First-principles data

## Se2MoO9 (Cmmm)
PET-MAD-S 1.6 (machine-learned potential) results
volume: 12.8 Å3/atom

## Pb4CuSe4S4 (R3m)
PET-MAD-S 1.6 (machine-learned potential) results
volume: 26.6 Å3/atom

## ordered Mg0.5Zn0.5O (P3m1), +2% (0001) biaxial strain
PET-OMat-S (machine-learned potential) results
volume: 12.5 Å3/atom

## Ga2Tl2SSe3 (P3m1)
PBE+D3(BJ) results
volume: 26.8 Å3/atom

## ScYSi2O7 (C2/m), C2-ordered, unlike-pair fraction 67%
DFT (PBE) results
volume: 12.5 Å3/atom

## Zr2SSeTe2 (P3m1)
PBE+D3(BJ) results
volume: 25.9 Å3/atom

## ordered Hf0.25Zr0.75O2 (I-42m)
PET-MAD-S 1.6 (machine-learned potential) results
volume: 11.3 Å3/atom

## BiSb7Te12 (R3m), +1% biaxial strain in the (0001) plane
PBE+D3 results
volume: 33.3 Å3/atom